Computed values

GGA-PBE gives LiV2O4 (space group P2_1/m) (-3% uniaxial deformation along [001]) a longest distance from O to its first shell of neighbours of 2.134 Å.

GGA-PBE gives BaPbHf2O6 (space group I-42m) a volume of 14.5 Å³/atom.